[PBEsol on HSE06 geometries] a-Al2O3-coated a-InGaZn4O7, Sn on Zn's site with added H (charge +3; 3.3 Å into the amorphous InGaZn4O7 from the interface; nearest its centre are O at 1.8 Å, Zn at 2.0 Å and O at 2.0 Å) in a stack (remark: atoms' shifts narrowly missed their lab check; one small model of the interface): initial-state Zn 2p binding-energy shift caused by the defect (one atom 4.0 Å from the defect's centre, the lower in value of 2 sorts there) = 0.66 eV, initial-state Zn 2p binding-energy shift caused by the defect (one atom 4.0 Å from the defect's centre, the higher in value of 2 sorts there) = 0.75 eV, initial-state O 1s binding-energy shift caused by the defect (one atom 4.1 Å from the defect's centre) = 1.23 eV, initial-state O 1s binding-energy shift caused by the defect (one atom 4.5 Å from the defect's centre) = 0.43 eV, initial-state O 1s binding-energy shift caused by the defect (one atom 4.6 Å from the defect's centre) = 0.43 eV